Computed values

Formula	Symmetry	Case	expt.	Functional	Result
Al1 Sb1	P6$_{3}$mc	temperature: 300	Al1 Sb1 (zincblende, F-43m): thermal conductivity = 0.56 W/(cm K) (polycrystal, 300 K, large grain)	r²SCAN+rVV10	κ$_{L}$ along the highest-κ direction at 300 K (r2SCAN, BTE) 46.35 W m⁻¹ K⁻¹; mean κ$_{lat}$ at 300 K with no phonon–isotope scattering (r2SCAN phonon BTE) 43.47 W m⁻¹ K⁻¹; four-phonon contribution to the total scattering rate of heat-carrying phonons at 300 K (BTE, r2SCAN) 20.9 %; r2SCAN BTE mean free path Λ$_{50}$ at 50% thermal conductivity accumulation at 300 K 303.7 nm; κ$_{lat}$ along the a axis at 300 K from the phonon Boltzmann equation in r2SCAN 46.35 W m⁻¹ K⁻¹; κ$_{ph}$(300 K) parallel to b from the Peierls–Boltzmann equation at the r²SCAN level 46.35 W m⁻¹ K⁻¹
Ti1 W7	P4/mmm	-	-	r²SCAN	E$_{form}$ -0.1 eV per atom